Calculated properties

| crystal | space group | case | theory | remark | result |
|---|---|---|---|---|---|
| Ta4Mo | - | (100) slab, about 11 Å thick ({210} on the underlying cubic axes), with Nb for the outermost Ta | HSE06 | - | computed band gap 0.00 eV |
| TiNb4Mo5 | No. 123 | - | HSE06 | - | density of states within about 0.2 eV of the Fermi level 0.740 states/eV per atom |
| InSbNb2O8 | No. 5 | - | WC | doubtful: it includes the strain energy of another functional's geometry | energy of mixing from InNbO4 and SbNbO4 in the C2/c structure 9.350 meV/atom |
| Mo3VS5Se3 | No. 156 | neutral vanadium antisite on the Mo site (site 2 of 3), 36-atom cell | r2SCAN+D3(BJ) | - | density of states within about 0.4 eV of the Fermi level 0.180 states/eV per atom; spin polarisation near the Fermi level -19.05 %; net spin moment of the cell 3.011 μB; largest spin moment on one atom 0.978 μB |
| Ba2AuP | R3m | - | BEEF-vdW | doubtful: it includes the strain energy of another functional's geometry | formation energy -1.00 eV per atom |
| In3Ga3P4Sb2 | P1 | neutral Sb interstitial, 36-atom cell, from the pure elements | PBEsol | - | formation energy 1.57 eV |
| InGaPAs | No. 160 | neutral missing As atom (site 2 of 4), 48-atom cell, from the pure elements | r2SCAN+D3(BJ) | doubtful: it includes the strain energy of another functional's geometry | formation energy 2.54 eV |
| ScGaAl2O6 | No. 164 | (10-10) surface plane, 8.2 Å film | r²SCAN | - | electron affinity 3.38 eV |
| BaMgS2 | No. 62 | (001) surface plane, 20.7 Å film | r²SCAN | - | ionization energy 5.91 eV |
| InGa6P7 | No. 1 | Zn at the Ga position (site 2 of 3), 1 in 12 | r²SCAN | - | lattice constant a 5.494 Å; lattice constant b 6.757 Å; lattice constant c 8.716 Å; mean distance from the doped site to its 4 nearest neighbours 2.354 Å; change in volume per atom -0.267 % |
| GaAlSb2 | I-42d | (110) surface, 17.4 Å film | PBEsol | - | computed smallest direct gap 0.893 eV |
| CoPt2Ni | - | (100) slab, about 9 Å thick ({110} on the underlying tetragonal axes), with Sn for the outermost Pt | HISS | - | density of states within about 0.2 eV of the Fermi level 0.218 states/eV per atom; spin polarisation near the Fermi level 1.47 %; largest spin moment on one atom 2.532 μB |
| Zr4SnSe10 | C2/m | sheet, 2 layers | HSE06+D3 | - | computed smallest direct gap 1.313 eV |
| MgZnSe2 | No. 156 | - | r²SCAN | - | formation energy -1.14 eV per atom |
| Li4TeO5 | No. 2 | Pb at the Li position (site 2 of 5), 1 in 16 | PET-MAD-S 1.6 (machine-learned potential) | - | substitution energy 4.37 eV |
| CaMgTi2O6 | Pmn21 | - | MACE-MPA-0 (machine-learned potential) | - | volume 10.9 Å³ per atom |
| Y5N | No. 166 | (11-20) surface plane, 5.2 Å film | HSEsol | - | work function 3.01 eV |
| disilver selenide (Ag2Se) | No. 62 | (001) surface plane, 13.8 Å film | PBEsol | - | ionization energy 5.23 eV |
| Ti4GeN3 | No. 194 | Sn at the Ge position, 16.7% Sn | r²SCAN | - | lattice constant a 3.012 Å; lattice constant c 22.86 Å; mean distance from the doped site to its 12 nearest neighbours 2.913 Å; change in volume per atom 1.146 % |
| Mg2Zn3Al2 | No. 12 | (010) surface plane, 10.2 Å film | HSE06 | - | work function 4.18 eV |
| MgTi4InC2 | No. 187 | Au at the Mg position, 1 in 4 | HSE06 | - | density of states within about 0.4 eV of the Fermi level 0.383 states/eV per atom |
| CuAu11Si2 | No. 8 | far pair | r²SCAN | - | density of states within about 0.4 eV of the Fermi level 0.301 states/eV per atom; interaction energy of the pair (negative for attraction) 0.057 eV |
| La2In | No. 62 | (001) surface plane, 14.6 Å film | SevenNet-0 (machine-learned potential) | - | surface energy 0.60 J/m² |
| MgIn2Bi | P4/mmm | Tl substituting for In, 1 in 16 | HSE06 | doubtful | substitution energy -0.01 eV |
| Zn2Sn2As2PSb | No. 1 | - | SevenNet-0 (machine-learned potential) | - | volume 26.7 Å³ per atom |
| YSc5AlN7 | No. 8 | neutral missing Sc atom (site 3 of 5), 42-atom cell, from the pure elements | r2SCAN+D3(BJ)-ATM | - | formation energy 10.16 eV |
| MgAgCl3 | No. 148 | (11-20) surface plane, 9.7 Å film | r2SCAN+D4 | - | electron affinity 3.79 eV |
| SrS2 | C2/c | - | PBEsol | - | formation energy -1.47 eV per atom |
| BaSrMg2Bi4 | No. 107 | Pb at the Bi position (site 2 of 3), 1 in 20 | HSE06 | doubtful: it includes the strain energy of another functional's geometry | substitution energy 1.17 eV |
| Ti5V3Al2N6 | P3m1 | - | SOGGA11 | - | density of states within about 0.4 eV of the Fermi level 0.576 states/eV per atom |
| Ti4AuZnC2 | No. 187 | - | PBEsol | - | bulk modulus 151 GPa |
| ErSF | No. 129 | (100) surface plane, 5.6 Å film | PBEsol | not the ground state | mean distance to the nearest neighbour 2.425 Å; distance between the film's outermost nuclei 5.762 Å; shortest distance between two atoms 2.184 Å |